{"compound": "monoclinic TaNbSe₃", "space_group": "P2₁/m, #11", "method": "r2SCAN+rVV10", "net magnetization [Bohr magnetons per atom]": 0.00}
{"compound": "hexagonal LaAu₂Bi", "space_group": "P6₃/mmc, #194", "method": "r2SCAN+rVV10", "ρ [g cm⁻³]": 12.34, "formation energy with respect to competing phases [meV per atom]": 5, "cohesive energy (E_coh) [eV atom⁻¹]": 4.35, "N(EF) [per eV per atom]": 0.24}
{"compound": "tetragonal BaCu₂O₂", "space_group": "I4₁/amd, #141", "method": "Boltzmann equation in the hybrid HSE06", "relative coherence contribution to the lattice thermal conductivity at 300 K (BTE, HSE06) [%]": 12.91, "max-to-min anisotropy ratio of the phonon thermal conductivity at 300 K from HSE06 BTE calculations": 1.55, "lattice contribution to the thermal conductivity at 300 K, minimized over direction (Boltzmann equation, HSE06 hybrid functional) [W/(m·K)]": 1.84, "HSE06 average phonon linewidth-to-frequency ratio at 300 K [%]": 4.7, "mean phonon thermal conductivity at 300 K from Boltzmann transport with the HSE06 hybrid functional [W/(m·K)]": 2.51}
{"compound": "hexagonal Fe₃InSn₂", "space_group": "P6/mmm, #191", "system": "(30-31) face", "method": "r2SCAN meta-GGA", "E_vac − EF [eV]": 4.29}
{"compound": "MgZr6O12", "space_group": "R-3", "method": "r2SCAN+rVV10", "lowest Γ-point optical vibrational wavenumber [cm-1]": -98, "highest Γ-point phonon frequency without LO–TO splitting [cm-1]": 633}
{"compound": "hexagonal Zr₂CAs", "space_group": "P6₃/mmc, #194", "system": "(10-12) face", "method": "r2SCAN meta-GGA", "E_vac − EF [eV]": 3.26}
{"compound": "tetragonal BaHg₂Sn₂", "space_group": "P4/nmm, #129", "system": "(001) face", "method": "r2SCAN meta-GGA", "surface formation energy [J m⁻²]": 0.45}
{"compound": "orthorhombic ScFeSi", "space_group": "Pnma, #62", "method": "r2SCAN meta-GGA", "net magnetization [Bohr magnetons per atom]": 0.00}
{"compound": "monoclinic PbTi₂O₆", "space_group": "C2/m, #12", "method": "r2SCAN with the gap of HSE06, with independent particles", "maximum principal long-wavelength index of refraction": 2.46, "Wemple–DiDomenico oscillator energy [eV]": 5.9}
{"compound": "rhombohedral La₂CF", "space_group": "R-3m, #166", "method": "r2SCAN meta-GGA", "mean atomic volume [Å³/atom]": 19.6}
{"compound": "tetragonal Ca(O₂)₂", "space_group": "I4/mcm, #140", "method": "r2SCAN+U+rVV10", "net magnetization [Bohr magnetons per atom]": 0.00}
{"compound": "Mg2Ir2Ge", "space_group": "Immm", "method": "DFT (PBEsol)", "net magnetization [Bohr magnetons per atom]": 0.00}
{"compound": "orthorhombic Sc₃PbS", "space_group": "Cmcm, #63", "system": "(130) face", "method": "r2SCAN meta-GGA", "E_vac − EF [eV]": 3.65}
{"compound": "monoclinic SbTeS₃", "space_group": "P2₁/m, #11", "system": "(011) face", "method": "r2SCAN+rVV10", "remark": "perhaps lowered by a distortion", "surface formation energy [J m⁻²]": 0.10}
{"compound": "orthorhombic Y₂Rh₃In₅", "space_group": "Cmc2₁, #36", "method": "r2SCAN meta-GGA", "net magnetization [Bohr magnetons per atom]": 0.00}
{"compound": "orthorhombic LuPt₅", "space_group": "Cmmm, #65", "method": "r2SCAN meta-GGA", "K0 [GPa]": 218}
{"compound": "Ca6SeS5", "space_group": "C2/m", "method": "HSE06 hybrid DFT", "calculated min. direct gap [eV]": 3.95, "calculated fundamental gap including spin–orbit effects [eV]": 3.25, "ρ [g cm⁻³]": 2.81, "formation energy with respect to competing phases [meV per atom]": 5}
{"compound": "MgCd4Se5", "space_group": "I-4", "method": "Boltzmann equation in r2SCAN+rVV10", "Wigner coherence term as a fraction of the total lattice thermal conductivity at 300 K (r2SCAN, Boltzmann transport) [%]": 2.55, "max-to-min anisotropy ratio of the phonon thermal conductivity at 300 K from r²SCAN BTE calculations": 1.19, "minimum principal component of κph(300 K) from the BTE at the r²SCAN level [W/(m·K)]": 3.78, "mean ratio of phonon line width to phonon frequency at 300 K (DFT-BTE, r2SCAN) [%]": 2.10, "κl,avg (300 K, phonon BTE, r2SCAN) [W/(m·K)]": 4.26}
{"compound": "CaP", "space_group": "P-62m", "method": "TASK", "calculated smallest vertical gap minus fundamental gap at the TASK level [eV]": 0.98}
{"compound": "double perovskite Ba₂LuSbO₆", "system": "(100) face", "method": "r2SCAN meta-GGA", "surface formation energy [J m⁻²]": 1.21}
{"compound": "Ba6PtAg", "space_group": "P-31c", "method": "r2SCAN meta-GGA", "highest magnetic moment on any atom [Bohr magnetons]": 0.03, "saturation magnetic polarisation Js [T]": 0.01, "magnitude of the spin polarization at the Fermi level [%]": 2}
{"compound": "D022 NbAl₃", "space_group": "I4/mmm, #139", "method": "linear response in PBEsol", "λe-ph": 0.08}
{"compound": "YVO3", "space_group": "Pnma", "method": "r2SCAN+U", "ρ [g cm⁻³]": 5.53}
{"compound": "Sr2OTe", "space_group": "P4/nmm", "method": "r2SCAN meta-GGA", "ρ [g cm⁻³]": 4.86, "formation energy with respect to competing phases [meV per atom]": 1, "cohesive energy (E_coh) [eV atom⁻¹]": 4.68}